First-principles data

Formula; Space group; System; Method; Remark; Result
methylated amorphous SiO2 (a model of SiOCH), with 2.8 Si-CH3 and 1.4 OH per nm²; -; N,N-dimethylaniline adsorbed, 1.45 nm² cell; transition-state theory on ωB97M-V//r²SCAN+rVV10; "not checked against measurements; one patch of a glass that a learned potential made; the slab may have a lower form"; "Arrhenius parameter Ea of molecular desorption at 250 °C 0.88 eV; lg(k_des/s⁻¹), molecular desorption, T = 150 °C 7.8; lg(k_des/s⁻¹), molecular desorption, T = 250 °C 9.8; lg(k_des/s⁻¹), molecular desorption, T = 350 °C 11.2; lg(k_des/s⁻¹), molecular desorption, T = 450 °C 12.1"
Ru; No. 194; Cl bound to a monovacancy, exposed to Cl2 gas at 1 bar, equilibrium vacancy population, compound formation suppressed; PBEsol on rescaled r²SCAN geometries; not checked against measurements; "log₁₀ ceq (dissolved Cl atoms per host atom, T = 100 °C) -50.8; log₁₀ ceq (dissolved Cl atoms per host atom, T = 400 °C) -30.0; log₁₀ ceq (dissolved Cl atoms per host atom, T = 800 °C) -20.3"
amorphous InGaZnO4 with a surface OH concentration of 6.9 per nm²; -; reaction O-H* + Si(OEt)4 → O-Si(OEt)3* + EtOH (first ligand exchange), lateral cell area of 1.16 nm²; transition-state theory on r²SCAN+rVV10; "this method missed its lab check on barriers; a more strongly bound state lies off this path; one patch of a glass that a learned potential made"; "log10 of the rate constant in s⁻¹ from the adsorbed state at 100 °C 4.1; log10 of the rate constant in s⁻¹ from the adsorbed state at 200 °C 5.8; log10 of the rate constant in s⁻¹ from the adsorbed state at 300 °C 6.9; log10 of the rate constant in s⁻¹ from the adsorbed state at 400 °C 7.6"
free-standing (111) slab of monoclinic (P21/c) HfO2 with 3 cation layers; -; double-sided H2O adsorption, 4 per side per 49 Å² cell; HSE06 on r²SCAN+rVV10 geometries; the same calculation in r2SCAN+rVV10 missed its lab check; "specific surface energy (mean of both faces, relative to the crystal and free H2O at 0 K) -0.08 J/m2; adsorption energy per H2O relative to the bare film (negative if favorable) -1.067 eV"
bare molybdenum(110); -; "reaction tBuCOOH → C5H9O* + O* + H* (in which further bonds part too; tBuCOOH = pivalic acid), 1.12 nm² slab cell, gas phase at 10 Pa"; transition-state theory on optB88-vdW//r²SCAN+rVV10; "r2SCAN+rVV10 missed its lab check on sticking probabilities; other bonds change too"; log10 of the back-reaction rate constant in s⁻¹ at 250 °C -14.6